DFT (r2SCAN) run on monoclinic WCrSi4 [C2/m] finished: volume = 12.6 Å³/atom
DFT (r2SCAN) run on trigonal LaZn2P2 [P-3m1] finished: volume = 20.1 Å³/atom
DFT (r2SCAN) run on tetragonal LaAuAsO [P4/nmm] finished: volume = 19.5 Å³/atom
DFT (r2SCAN) run on orthorhombic Y3ZnS2 [Immm] finished: volume = 22.4 Å³/atom
DFT (r2SCAN) run on Rb2LaReN4 [I-4] finished: volume = 21.5 Å³/atom
DFT (r2SCAN) run on Zr6RuPd [I4/mmm] finished: volume = 20.4 Å³/atom
DFT (r2SCAN) run on YScGaGe [Amm2] finished: volume = 21.4 Å³/atom
DFT (r2SCAN) run on Ni2MnTe3 [C2/m] finished: volume = 22.3 Å³/atom
DFT (r2SCAN) run on hexagonal SrHgPb [P63mc] finished: volume = 30.5 Å³/atom
DFT (r2SCAN) run on tetragonal ZrMnFeP2 [I-4m2] finished: volume = 12.9 Å³/atom
DFT (r2SCAN) run on orthorhombic SrPt2In [Pmma] finished: volume = 22.7 Å³/atom
r2SCAN+rVV10 run on La3SI7 [P3m1] finished: volume = 44.5 Å³/atom
DFT (r2SCAN) run on rhombohedral K2Al(IO3)6 [R-3] finished: volume = 15.0 Å³/atom
r2SCAN+U run on tetragonal Sr2CrNpO6 [I4/m] finished: volume = 13.4 Å³/atom
DFT (r2SCAN) run on cubic MgCoIrGa [F-43m] finished: volume = 13.6 Å³/atom
DFT (r2SCAN) run on tetragonal TiV2PtN [P4/mmm] finished: volume = 12.7 Å³/atom